Within HSE06 hybrid DFT, a (110)-cut slab of Mn₄FePtNi₄ (with a thickness of about 9 Å, orientation given in the ordered crystal's own axes) is found to have a near-Fermi-level density of states (DOS, window half-width ≈ 0.2 eV) of 0.191 states/eV per atom, a spin polarisation in the vicinity of the Fermi level of 8.01 % and a maximum site-projected spin moment of 4.303 μ_B. A neutral vacancy on the Ir sublattice (5-fold site) in tetragonal La₂Ir₃PtSn₄ (space group #115) (periodic cell with 30 atoms) was studied in HSE06 hybrid DFT, where its near-Fermi-level density of states (DOS, window half-width ≈ 0.4 eV) equals 0.518 states/eV per atom. hexagonal HfCrP (space group #189) was studied in MACE-MPA-0 (machine-learned potential), where its C44 equals 124.7 GPa, its Voigt-Reuss-Hill Poisson ratio ν_VRH equals 0.297, its longitudinal wave velocity of the polycrystalline aggregate equals 5.578 km s⁻¹, its transverse elastic wave velocity in the polycrystal equals 2.997 km s⁻¹ and its Debye characteristic temperature from elastic data equals 410.8 K. Within DFT (PBEsol), a neutral Pd-on-Pt antisite (next to 4 Pd and 8 Pt) in Pt6PdNi (space group P4/mmm) (32-atom cell, from the pure elements) is found to have an E_form of 0.0 eV. Within DFT (PBEsol), Bi2WO6 (space group P42/mnm) is found to have a theoretical largest gap near E_F of 1.467 eV and a theoretical E_LUMO − E_HOMO of 1.467 eV. Within r2SCAN+rVV10, a tetragonal V₅Cr₃(110) slab (space group #123) (d_slab = 10.2 Å) (remark: doubtful: it includes the strain energy of another functional's geometry) is found to have an E_surf of 3.2 J m⁻². Within SCAN+rVV10, a neutral Te interstitial in monoclinic ordered MoS₁.₅Te₀.₅ (space group #10) (24 atoms per supercell, pure elements as reference) (remark: doubtful: it includes the strain energy of another functional's geometry) is found to have an E_form of 2.5 eV. Within PBEsol+DMFT, a neutral K interstitial in KMnSbI6 (space group P312) (27-atom cell) is found to have a maximum long-time d-shell magnetic moment in the paramagnetic phase of 4.861 μ_B and a maximum equal-time d-shell moment of 4.875 μ_B. Within PBEsol+SOC, Sn at the Ga position in tetragonal TaV₂Ga (space group #123) (25% Sn doping) is found to have a near-Fermi-level density of states (DOS, window half-width ≈ 0.4 eV) of 0.907 states/eV per atom. rhombohedral Cd₂Zn₅S₅Se₂ (space group #160) was studied in DFT (PBEsol), where its C13 equals 44.28 GPa, its C33 equals 125.5 GPa, its C44 equals 22.31 GPa and its Voigt-Reuss-Hill Poisson ratio ν_VRH equals 0.330. Within r2SCAN meta-GGA, a neutral vacancy on the O sublattice (site 4 of 4) in triclinic silver(II) sulphate (space group #2) (periodic cell with 36 atoms) is found to have an average outward displacement of the defect's nearest neighbors of -0.485 Å and a largest atomic shift in the host crystal of 1.356 Å. Within optB86b-vdW, rhombohedral PdAu₂Sn₃ (space group #167) (remark: doubtful: it includes the strain energy of another functional's geometry) is found to have an E_f of -0.3 eV atom⁻¹. a tetragonal Ti₄Rh₅Al(110) slab (space group #123) (d_slab = 6.2 Å) was studied in PET-OMAD-S (machine-learned potential), where its E_surf equals 2.0 J m⁻². Within HSE06 hybrid DFT, an orthorhombic LiSrBi(100) slab (space group #62) (d_slab = 12.1 Å) (remark: doubtful: the cells may differ in a second way, such as a distortion that only some of them made, so their differences needn't come from the stated change) is found to have an E_surf of 0.8 J m⁻². Within vdW-DF-cx, tetragonal CaScSb (space group #139) is found to have a near-Fermi-level density of states (DOS, window half-width ≈ 0.2 eV) of 1.159 states/eV per atom. Within HSE06 hybrid DFT, In at the Ga position in hexagonal AgCuGa (space group #187) (1 of 12 replaced) (remark: doubtful: it includes the strain energy of another functional's geometry) is found to have a substitution energy of 0.2 eV. Within SevenNet-l3i5 (machine-learned potential), trigonal Rb₂LiAlF₆ (space group #164) is found to have a Hill shear modulus of 7.48 GPa, a Hill-averaged Young's modulus of 20.21 GPa, a C11 of 43.55 GPa, a C12 of 15.20 GPa, a C13 of 2.09 GPa and a C33 of 78.48 GPa. Within PET-OMAD-S (machine-learned potential), a hexagonal lanthanum fluoroselenide(11-20) slab (space group #194) (d_slab = 6.3 Å) is found to have an E_surf of 0.5 J m⁻². a rhombohedral Ir₂Ni₃(10-11) slab (space group #166) (d_slab = 4.5 Å) was studied in PBEsol+DMFT, where its maximum long-time d-shell magnetic moment in the paramagnetic phase equals 0.593 μ_B, its maximum equal-time d-shell moment equals 1.073 μ_B and its quasiparticle mass enhancement factor m*/m_b equals 1.833. Within HSE06 hybrid DFT, a (110)-cut slab of MgRuGa (thickness of about 14 Å, with substitution of the outermost Ga by Al) is found to have a near-Fermi-level density of states (DOS, window half-width ≈ 0.2 eV) of 0.326 states/eV per atom. triclinic Fe₁₀CoNi (space group #2) was studied in DFT (PBEsol) (remark: doubtful: it relaxed to a cell whose proportions differ from the given one's by over 8%), where its bulk elastic modulus equals 185 GPa. Within r2SCAN+SOC, monoclinic IrPt₁₁Pd₈Si₁₀ (space group #5) is found to have a near-Fermi-level density of states (DOS, window half-width ≈ 0.4 eV) of 0.351 states/eV per atom. Within r2SCAN+SOC, hexagonal YPtAs (space group #194) is found to have a near-Fermi-level density of states (DOS, window half-width ≈ 0.4 eV) of 0.250 states/eV per atom. C at the B position in monoclinic Ga₂BAs₂Sb (space group #8) (1 of 5 replaced) was studied in HSE06 hybrid DFT, where its theoretical largest gap near E_F equals 0.677 eV and its theoretical E_LUMO − E_HOMO equals 0.000 eV. Within MACE-MPA-0 (machine-learned potential), a neutral In-on-Pd antisite (site 3 of 3) in tetragonal Ba₂Pd₄InSn₃ (space group #115) (30 atoms per supercell, pure elements as reference) is found to have an E_form of 0.8 eV. Within DFT-LDA, Al substituting for Ga (5-fold site) in SrAu2Ga2 (space group Cmme) (1 in 12) is found to have a near-Fermi-level density of states (DOS, window half-width ≈ 0.4 eV) of 0.422 states/eV per atom. Sr substituting for La (18-fold site) in La2CoPd3Ge4 (space group P4mm) (1 in 8) was studied in r2SCAN meta-GGA, where its near-Fermi-level density of states (DOS, window half-width ≈ 0.4 eV) equals 0.625 states/eV per atom. Vanadium at the Mo position (next to 3 S and 3 Se) in trigonal WMo₂S₃Se₃ (space group #156) (1 of 8 replaced) was studied in HSE06+D3(BJ), where its theoretical E_LUMO − E_HOMO equals 0.000 eV. A neutral Pt-on-Zn antisite in LaPt2Zn4 (space group P42/mnm) (28-atom cell, from the pure elements) was studied in HSE06 hybrid DFT (remark: doubtful: it includes the strain energy of another functional's geometry), where its E_form equals -0.6 eV. S at the N position (4-fold site) in tetragonal Nb₄N₅ (space group #87) (1 of 20 replaced) was studied in HSE06 hybrid DFT, where its near-Fermi-level density of states (DOS, window half-width ≈ 0.4 eV) equals 0.218 states/eV per atom. cubic Ag₃ZnIn₈ (space group #221) was studied in PET-OMat-S (machine-learned potential), where its longitudinal wave velocity of the polycrystalline aggregate equals 2.756 km s⁻¹, its transverse elastic wave velocity in the polycrystal equals 1.296 km s⁻¹ and its Debye characteristic temperature from elastic data equals 148.5 K. rhombohedral La₄Ga₂Al (space group #166) was studied in SevenNet-l3i5 (machine-learned potential), where its Hill shear modulus equals 10.41 GPa, its Hill-averaged Young's modulus equals 28.51 GPa, its C11 equals 58.71 GPa, its C12 equals 39.57 GPa, its C13 equals 18.02 GPa and its C33 equals 61.26 GPa.